First-principles data

Calculations on fluorite-type cobalt disilicide(111) (Fm-3m, cubic) (15.3 Å film) with PBEsol yield a work function of 5.14 eV. In experiments on CoSi2 (Fm-3m), the work function is 4.4 eV.
Calculations on the (11-20) surface of Na2MnN2 (P-3m1) (7.4 Å film) with PBEsol yield a work function of 1.98 eV.
Calculations on a (010)-oriented film of ordered Sc₀.₅In₀.₅N (about 8 Å thick ({110} on the underlying cubic axes), with Ga for the outermost Sc) with r2SCAN yield a work function of 4.96 eV.
With RPBE, we obtain for PtNiSi₂(100) (Pmn2₁, orthorhombic) (3.5 Å film) a work function of 4.46 eV.
Calculations on Fe₂InSb(100) (P2₁, monoclinic) (10.0 Å film) with PBE yield a work function of 4.32 eV.
With WC, we obtain for MgFeF₄(010) (Cmmm, orthorhombic) (10.2 Å film) a work function of 4.32 eV.
Calculations on MgLuLi₂(110) (Fm-3m, cubic) (7.5 Å film) with PBE yield a work function of 3.30 eV.
With LDA, we obtain for TiGeSi(001) (C2/c, monoclinic) (6.5 Å film) a work function of 4.08 eV.
Calculations on CoCu₃(001) (C2/c, monoclinic) (3.5 Å film) with PBE yield a work function of 4.52 eV.
Calculations on a (10-10)-oriented film of platinum ditelluride (about 10 Å thick, with Se for the outermost Te) with PBE yield a work function of 5.25 eV.
With r2SCAN, we obtain for lacunar spinel GaTa₄Se₈(001) (10.3 Å film) a work function of 4.56 eV.
With PBEsol, we obtain for ordered Ga₀.₅Al₀.₅(10-10) (R-3m, rhombohedral) (5.0 Å film) a work function of 4.19 eV.